Within PBEsol, the band of the twist of CH2 bonded to C and Si (mixed with the rock of CH3 bonded to C; the lower in wavenumber of 2 such; one mode per cell) at the reacting site after the step O-H* + Si(nPr)Cl3 → O-Si(nPr)Cl2* + HCl on OH-terminated amorphous SiO2 (4.1 OH nm⁻²) (cell area 1.5 nm²) (remark: not checked against measurements; one small patch, and a learned potential made the glass; the product may have lower forms; rough, from few k-points) is found to have an integrated IR absorption intensity per cell, summed over both in-plane polarisations of 6.5 km/mol.

The band of the umbrella of CH3 bonded to C (3 modes per cell) at the reacting site after the step Si-H* + Hf(NEtMe)4 → Si-Hf(NEtMe)3* + HNEtMe on Si(111):H with one H on every atop site (cell area 1.2 nm²) was studied in rev-vdW-DF2 (remark: not checked against measurements; the product may have lower forms), where its infrared intensity I_⊥ (per cell, field perpendicular to the surface plane) equals 0.4 km/mol.

Within rev-vdW-DF2, the band of the antisymmetric N-H stretch of weakly hydrogen-bonded NH2 bonded to Si (7 modes per cell) at the reacting site before the step N-H* + MoCl5 → N-MoCl4* + HCl on β-Si3N4(0001) with 6.0 NH2 and 6.0 NH per nm² (1.5 nm² cell) (remark: not checked against measurements) is found to have an infrared intensity I_⊥ (per cell, field perpendicular to the surface plane) of 25 km/mol.